r2SCAN+rVV10 predicts that CrK$_{4}$Se$_{2}$Cl$_{3}$ [P3m1, trigonal] has a V/N of 26.5 Å³/atom.